Q: What does LAK ΔSCF on r²SCAN geometries give for a Ga atom (neighbours O at 1.83, 1.86 and 1.86 Å; H at 1.61 Å; nearest metal Zn at 2.85 Å; 1.61 Å from the defect) at an O vacancy holding one H (charge -1; as H on metal; the missing O was bonded to 1 Ga and 2 Zn; nearest metals Ga at 1.8 Å, Zn at 2.0 Å, Zn at 2.7 Å, Ga at 3.0 Å and Ga at 3.3 Å) in a-InGaZnO₄ (cooling rate 3 K/ps) (remark: not checked against measurements; a learned potential made the glass; metals trap two of the electrons, and in HSE06 such forms are almost never as stable as charge +1; includes a lasting rearrangement of the glass; without the cell's charged background, about 0.2 eV higher per unit of positive charge)?
A: The Ga 2p core-level binding energy shift relative to the Ga average in the defect-free film is 0.14 eV.